With DFT-r2SCAN, we obtain for tetragonal Al3PAs2 [I-4m2] an elastic constant C13 of 59.65 GPa, an elastic constant C33 of 123.7 GPa, an elastic constant C44 of 61.13 GPa, a Poisson's ratio (Hill average) of 0.256, a Vickers hardness (empirical estimate) of 7.162 GPa and a longitudinal speed of sound in a polycrystal of 6.630 km/s.
With DFT-PBEsol, we obtain for monoclinic SrYAuS3 [C2/m] a volume of 22 Å³ per atom.
With DFT-HSE06, we obtain for rhombohedral HgGa4As4Se [R3m] ([1-100] axis strained uniaxially by +1.2%) a lattice constant c of 50.43 Å, a density of 5.911 g/cm³, a mean distance to the nearest neighbour of 2.466 Å, a shortest distance from Hg to its first shell of neighbours of 2.552 Å, a longest distance from Hg to its first shell of neighbours of 2.684 Å and a mean transverse strain of -0.290 %.
Calculations on orthorhombic BN [Fmm2] (+3% [100]/[010] shear strain) with DFT-HSE06 yield a theoretical band gap of 4.6 eV. In experiments on unstrained BN (phase not stated), the band gap is 6.0 eV (indirect).
Calculations on monoclinic ordered SrTe0.8Se0.2 [C2/m] with DFT-PBEsol (remark: doubtful) yield a mean electron mass of 0.34 electron masses.
With DFT-HSE06, we obtain for tetragonal CaAg6Si2 [P4/mmm] (remark: doubtful) a shear modulus (Hill average) of 31.55 GPa, a Young's modulus (Hill average) of 83.94 GPa, an elastic constant C12 of 52.29 GPa, an elastic constant C33 of 119.9 GPa, a Poisson's ratio (Hill average) of 0.330 and a longitudinal speed of sound in a polycrystal of 4.114 km/s.
Calculations on PbGe4O9 [C2] (+1.2% uniaxial strain along [100]) with OFR2 (remark: doubtful) yield a mean electron mass of 1.36 electron masses.
With DFT-PBEsol, we obtain for monoclinic LiBi3O8 [C2/m] (remark: doubtful: two programs disagree under PBEsol) an energy of formation of -0.8 eV per atom.
Calculations on monoclinic ordered Si0.5Sn0.5 [Cm] (under biaxial strain of -0.5% in the (001) plane) with DFT-PBEsol yield a volume of 29 Å³ per atom.
Calculations on rhombohedral C4Cl3CoO4Ge [R3] with rev-vdW-DF2 yield a volume of 19 Å³ per atom.
With DFT-PBEsol, we obtain for rhombohedral ordered Hf0.75Zr0.25O2 [R-3m] a hole mass (harmonic mean over directions) of 0.707 m_e.
Calculations on rhombohedral Ca2RuCuO6 [R3] (lattice fixed to that of Ca2RuAgO6) with DFT-HSE06 (remark: doubtful) yield a net moment of 0.1 μB per atom.